Formula & Case & Functional & Remark & Core-level In 3d5/2 binding-energy shift (relative to the substrate's own line) [eV] & Initial-state part of the In 3d5/2 shift (relative to the substrate's own line) [eV] & Final-state (screening) part of the In 3d5/2 shift (relative to the substrate's own line) [eV] \\
\hline
amorphous InGaZnO4 with 6.9 OH per nm² & surface In atom (bonded to 4 O, and to Cl of the adsorbate; 1.3 Å below the adsorbate-free surface's top heavy atom) beside reacted HCl (split into Cl (on In) and H (on O)), coverage 0.86 per nm² & r2SCAN ΔSCF on r2SCAN+rVV10 geometries & its lab check passed, but had no case like this; one small patch, and a learned potential made the glass; the surface is metastable, as it has a lower form; other products may be lower & 0.66 & 0.42 & 0.24 \\